Computed values

When interstitial Ru in monoclinic HfO2 (P21/c) (charge +2, spin 1, about Ci symmetry, nucleus: Hf with 7 O at 2.04 to 2.21 Å, 2.97 Å from the atom with the most spin, mean of 2 alike) is calculated with DD-PBE0 on HSE06 geometries (remark: hardly checked against measurements for such a metal; the ground state is unsure; the isotropic part lacks core polarization), the Hf-177 isotropic HFCC is 3.27 MHz and the b(¹⁷⁷Hf) in A∥ = a + 2b is -0.16 MHz.
We ran HSE06 (relaxed in HSE06) on hydrogen interstitial (H_i) in a-In-Ga-Zn-O with In:Ga:Zn = 1:2:1 (171-atom cell, configuration 7, Fermi energy at the conduction band edge, ½H2 reference) (remark: a learned potential made the glass; not checked against measurements; includes a lasting rearrangement of the glass) and found that its energy of formation at the most favourable site as a hydroxyl group with two neighbouring trapped electrons (charge -1) is 0.31 eV.
We ran PBEsol + Landauer transport on Ni at the (10-12)[1-210] symmetric tilt grain boundary in hcp Ru (substituting for Ru, 5.84 solute atoms per nm²) (remark: the same calculation in r2SCAN missed its lab check on pure metals' clean boundaries; may not be converged) and found that its solute contribution to the specific grain boundary resistance is -0.072 fΩ m², its specific resistance is 0.472 fΩ m², its average probability of electron reflection is 45.0 % and its area-normalised Landauer conductance, G/A is 0.9532 ×10¹⁵ S/m².
We ran rev-vdW-DF2 on the reaction Ti(NH3)F4* → Ti(NH2)F4* + H* on N/Ti-terminated TiN(100) (remark: this method missed its lab check) and found that its reaction barrier measured from the adsorbed reactant is 1.42 eV.
When the elementary step C2* → 2C* on NiAl(110) terminated by both Al and Ni is calculated with optB88-vdW//rev-vdW-DF2 (remark: the same calculation in rev-vdW-DF2 missed its lab check; a much lower path may exist), the reaction barrier measured from the adsorbed reactant is 2.01 eV.
When Al in place of one Ta atom 2.2 Å below the Ta(110) surface is calculated with RPBE on rescaled rev-vdW-DF2 geometries (remark: the same calculation in rev-vdW-DF2 missed its lab check on pure metals), the E_f(Al_Ta) with respect to solid Al and Ta is -0.08 eV and the E_segr from a like site at 4.6 Å depth to this site (negative if exothermic) is 0.27 eV.
When the reaction cyclo[CH2CH2CH2CHCHCH]* → chd* + H* on Si-terminated Mo5Si3(110) (chd: 1,3-cyclohexadiene) is calculated with r2SCAN+rVV10//rev-vdW-DF2 (remark: the same calculation in rev-vdW-DF2 missed its lab check), the reaction barrier measured from the adsorbed reactant is 0.58 eV.
We ran DFT (r2SCAN) on an O atom (bonded to 1 In and 2 Ga; 2.89 Å from the defect) at an O vacancy (charge 0; the missing O was bonded to 1 Ga and 3 Zn; nearest metals Zn at 1.7 Å, Zn at 1.8 Å, Ga at 1.8 Å, Zn at 2.6 Å and In at 3.4 Å) in InGaZnO4 in the amorphous phase (remark: such values missed their lab check; a learned potential made the glass) and found that its ¹⁷O quadrupole coupling constant (C_Q) is 5.74 MHz and its asymmetry ηQ of the quadrupole coupling tensor is 0.62.
When the reaction SiH2Cl2(g) → SiHCl2* + H* (dissociative adsorption) at neighbouring atoms of two dimers in one row (bare Si and bare Si) on 2×1-reconstructed Si(001), otherwise H-terminated (periodic surface cell, 2.36 nm²) is calculated with RPBE//r2SCAN+rVV10 (remark: r2SCAN+rVV10 missed its lab check on barriers; a barrierless path may exist), the transition-state energy relative to the adsorbed state is 0.09 eV, the transition-state energy relative to the separated reactants is 0.19 eV, the ΔE‡_rev is 2.07 eV and the ΔE‡_overall, largest rise from any state to a subsequent one is 0.19 eV.
We ran PBEsol on HSE06 geometries on F on O's site next to Sn on Si's site in alpha-quartz SiO2 (P3221) (charge 0, spin 1/2, about C1 symmetry, nucleus: O with 2 Si at 1.62 to 1.63 Å, 2.75 Å from the atom with the most spin) and found that its isotropic ¹⁷O hyperfine constant A_iso is -68.2 MHz, its anisotropic part b of the ¹⁷O hyperfine interaction (A∥ = a_iso + 2b) is -9.50 MHz, its eQV_zz/h at the ¹⁷O nucleus is -4.99 MHz and its Voronoi atomic spin population ρ is 0.087 electrons.
When a rutile-based superlattice of TiO2 and HfO2 layered parallel to the (001) plane (1 and 3 cation planes in turn, stress-free, space group Cmmm, the ideal rutile cell's axes a ≤ b) is calculated with DFT (LDA) (remark: not checked against measurements), the cell parameter a is 4.733 Å, the b is 4.733 Å, the c lattice parameter is 3.129 Å and the cell volume per formula unit is 35.04 Å^3.
We ran r2SCAN+rVV10 with HSE06 band edges on Cu on Ga's site in zinc-blende GaSb (F-43m) (remark: an unsure finite-size correction; spin-orbit coupling matters here, and is left out; less sure for a partly filled d or f shell; may be too deep; a charge may not be stable; only probably shallow; this method missed its lab check) and found that its transition level ε(-1/0) measured from the VBM is 0.14 eV and its transition level ε(-1/0) measured down from the CBM is 0.74 eV.
We ran ωB97M-V/SMD//B3LYP-D4 with no outer waters on [Al(C2H5NO2)(OH)(H2O)4]2+ in water (octahedral, singlet, ligand bound by 1 carboxyl O, protonated at amine N; ligand, in any protonation state: glycinate) and found that its partial charge on Al from IAO population analysis is 1.50 e, its intrinsic atomic orbital charge on the glycinate ligand is 0.39 e, its ⟨q_IAO⟩ of the H₂O ligands is 0.19 e, its IAO charge on the hydroxide ligand is -0.62 e and its max q_IAO(H) is 0.449 e.
We ran PBEsol (partly with r2SCAN force constants) + T-matrix and Boltzmann transport on interstitial C in MgO (Fm-3m) (neutral, 2 unpaired electrons) (remark: the same calculation in r2SCAN missed its lab check; leaves out scattering by the defect's spin or reorientation) and found that its defect concentration for a 10% reduction in lattice thermal conductivity at 300 K is 2.4e+19 cm⁻³ and its defect concentration for a 50% reduction in lattice thermal conductivity at 300 K is 3.2e+20 cm⁻³.
When wurtzite-type GaN with boron substituted on 4.17% of the cation sites ((0001) film, εxx = εyy = +1%, single SQS cell (Ga46B2N48)) is calculated with DFT (LDA) (remark: not checked against measurements), the static dielectric constant perpendicular to c at fixed strain is 10.11 and the ε33^S (static) is 10.88.
We ran RPBE//r2SCAN+rVV10 on the etch reaction ScF3(s) + CH3OH(g) → ScF2(OCH3)(g) + HF(g) of bulk ScF3 (Pm-3m) (remark: only r2SCAN+rVV10 has a lab check's verdict) and found that its net reaction energy per atom removed is 3.00 eV.
When the gas-phase dissociative ionization e⁻ + TiCl2Br2 → TiClBr2⁺ + Cl + 2 e⁻ is calculated with B2GP-PLYP-D3(BJ)//ωB97X-D3(BJ) (remark: not checked against measurements), the thermodynamic energy threshold E_thr at 0 K is 12.54 eV.
We ran optB88-vdW//r2SCAN+rVV10 on the reaction O-H* + Mo(PhEt)2 → O-Mo(PhEt)(PhEt·H)* (Mo(PhEt)2 = bis(ethylbenzene)molybdenum) at a full inhibitor layer of (dimethylamino)trimethylsilane (bound by SiMe3(NMe2) + H* → SiC3H9* + C2H7N; 2.7 per nm²) on amorphous Al2O3 surface with an OH density of 7.2 nm⁻² (simulation cell cross-section 1.11 nm²) (remark: not checked against measurements; a spectator ligand has slipped on or left its metal; crowded by its periodic images; one patch of a glass that a learned potential made; the slab has a lower form) and found that its ΔE‡ (from the adsorbed state) is 4.24 eV.
When Li2Ni12P7 (P-6) (r2SCAN structure) is calculated with r2SCAN + Boltzmann transport with a constant mean free path (remark: this method missed its lab check; so anisotropic that a polycrystal's value can lie far from the mean), the apparent carrier conc. n_Hall at 295 K (from magnitude of avg. RH) is 3.40 ×10²² cm⁻³ and the Hall mobility μH at 295 K per nanometer of mean free path is 0.996 cm2/V·s.
We ran r2SCAN-D4/SMD//B3LYP-D4 on the aqueous cleavage of the Si-F bond of SiH(SiH3)2-F (a cluster model of silicon after a halogen's etch) by OH⁻ (3 further explicit waters, etchant at 1 mol/L, associative path) (remark: this method missed its lab check; the change with temperature is unreliable; rough, as its top isn't a saddle) and found that its common logarithm of the transition-state theory (TST) rate per bond per second in 1 molar etchant at 80 °C is 6.5.
When MoF6 adsorbed on bare cubic TaN(100), distorted (1.54 nm² supercell, gas pressure 10 Pa) is calculated with transition-state theory on rev-vdW-DF2//r2SCAN+rVV10 (remark: not checked against measurements; a structure isn't fully relaxed; its electronic state is in doubt; the ideal slab's distortion is peculiar to this cell), the common logarithm of the fraction of sites occupied by the intact molecule at equilibrium at 250 °C, disregarding reactions is 0.0.
We ran LAK + Boltzmann transport with a constant mean free path on TaBe12 (I4/mmm) (r2SCAN structure) (remark: not checked against measurements) and found that its three-axis average of the transverse orbital MR at a field-mean free path product of 100 T nm is 2.5 %, its three-axis average of the transverse orbital MR at a field-mean free path product of 1000 T nm is 49 %, its orbital Δρ∥/ρ0 averaged over three axes at Bℓ = 100 T·nm is 1.1 % and its orbital Δρ∥/ρ0 averaged over three axes at Bℓ = 1000 T·nm is 27 %.
When a P substitutional (PGe) in diamond-cubic Ge is calculated with r2SCAN with HSE06 band edges (remark: this method missed its lab check), the q_max (stable charge states) is 1 e and the lowest thermodynamically stable charge state is 0.00 e.
When the gas-phase ion-pair dissociation e⁻ + SiClBrI2 → SiBrI2⁺ + Cl⁻ + e⁻ is calculated with CCSD(T)//ωB97X-D3(BJ) (remark: not checked against measurements), the thermodynamic energy threshold E_thr at 0 K is 8.13 eV.
We ran PBE0-D3(BJ)/SMD//B3LYP-D4 on the reaction in which H2O2 oxidises the Ge–Ge bond of the germanium model fragment GeH(GeH3)(OH)-GeH3 in an aqueous medium (multistep oxidation in 1 M etchant with 3 extra explicit solvent waters) (remark: this method missed its lab check) and found that its free energy of the pre-reaction complex with respect to the isolated reactants at 25 °C is 17.8 kJ mol⁻¹, its relative Gibbs free energy of TS1 (Ge-O bond forming and 2 H transfers, 25 °C, separated reactants set to zero) is 103.5 kJ mol⁻¹, its G(adduct intermediate) − G(separated reactants) at 25 °C is 94.2 kJ mol⁻¹, its G(TS2) − G(separated reactants) at 25 °C (TS2: Ge–O formation, Ge–Ge and O–O cleavage) is 140.6 kJ mol⁻¹ and its G_rel of the product complex (25 °C, reference: infinitely separated reactants) is -343.5 kJ mol⁻¹.
We ran DD-r2SCAN on a B vacancy (VB) in c-BN (lowest formation energy configuration for each q) (remark: not checked against measurements) and found that its relaxation volume for q = -2, EF at the VBM is 2.6 Å^3, its relaxation volume of the defect with charge -2, electron chemical potential at the CBM is 1.4 Å^3, its slope of defect formation energy vs. (001) biaxial tensile strain, charge state -2, Fermi level at VBM is -105 meV/%, its strain sensitivity of the defect formation energy under [110] uniaxial tensile stress, signed minimum over orientations (q = -2, Fermi level at VBM) is -84 meV/% and its max ∂E_form/∂ε for [110] uniaxial stress, tension positive, maximum taken over orientations, charge state q = -2, εF = VBM is -22 meV/%.
We ran DFT (r2SCAN) on an O atom (bonded to 2 Ga and 1 Zn; 2.77 Å from the defect) at an O vacancy holding one H (charge -1; as H on metal; the missing O was bonded to 2 Ga and 1 Zn; nearest metals Zn at 1.7 Å, Ga at 1.8 Å, Ga at 2.6 Å, Zn at 2.9 Å and In at 3.2 Å) in a-In–Ga–Zn–O with cation ratio In:Ga:Zn = 2:1:2 (remark: not checked against measurements; a learned potential made the glass; it may ionize in a larger cell; metals trap two of the electrons, and in HSE06 such forms are almost never as stable as charge +1; includes a lasting rearrangement of the glass; without the cell's charged background, about 0.2 eV higher per unit of positive charge; with the core hole its sign may differ) and found that its initial-state contribution to the O 1s binding energy shift from the average over O atoms in the defect-free film is 0.21 eV and its initial-state O 1s core-level shift (CLS) from the same atom's binding energy in the pristine structure is 0.04 eV.
When gaseous SiF2I (name: difluoroiodosilyl radical) is calculated with CCSD(T)//ωB97X-D3(BJ) (remark: not checked against measurements), the IE_v is 9.19 eV, the vertical electron affinity EA_v is 1.93 eV, the electron affinity (adiabatic) is 2.87 eV and the VDE of the anion is 3.52 eV.
We ran r2SCAN + SOC + a Boltzmann size-effect model on CaPd5 (P6/mmm) (averaged over orientations, single crystal with fully diffuse surfaces) (remark: not checked against measurements; its bulk resistivity comes from a calculation that missed its lab check) and found that its ρ_film (5 nm, 295 K) is 33.0 μΩ cm, its ρ_film (10 nm, 295 K) is 27.2 μΩ cm, its ρ_film (20 nm, 295 K) is 24.3 μΩ cm and its ρ_film (50 nm, 295 K) is 22.6 μΩ cm.
We ran DFT (r2SCAN) on an interstitial Mg impurity in hydrogenated silicon carbonitride dielectric (amorphous SiCN:H, [H] = 39 at.%) (net charge 0, mean of the cells) (remark: the glass is a bond-switching model) and found that its Bader charge of Mg at the start of migration is 1.67 e, its net spin moment at the start of migration is 0 Bohr magnetons, its shortest interatomic distance to Mg in the initial state of migration is 1.90 Å and its deformation energy of the glass, initial site of the hop is 4.64 eV.
When a freestanding (100) thin film (t = 0.63 nm) of Mo (Im-3m) (number of atomic layers N = 4) is calculated with DFT (r2SCAN) (remark: magnetic here, unlike the bulk, perhaps spuriously), the separation of atomic planes 1 and 2 from the top after relaxation is 1.330 Å, the separation of atomic planes 2 and 3 from the top after relaxation is 1.730 Å and the separation of atomic planes 3 and 4 from the top after relaxation is 1.330 Å.
When the reaction Si3H8(g) → SiH(SiH3)2* + H* (dissociative adsorption; SiH(SiH3)2 goes to the Ge atom and H to the Si atom) at the two atoms of one dimer (bare Si and bare Ge) on 2×1-reconstructed Si(001), otherwise H-terminated (periodic surface cell, 2.36 nm²) is calculated with rev-vdW-DF2//r2SCAN+rVV10 (remark: r2SCAN+rVV10 missed its lab check on barriers), the transition-state energy relative to the adsorbed state is 0.34 eV, the transition-state energy relative to the separated reactants is -0.25 eV, the ΔE‡_rev is 1.90 eV and the ΔE‡_overall, largest rise from any state to a subsequent one is 0.34 eV.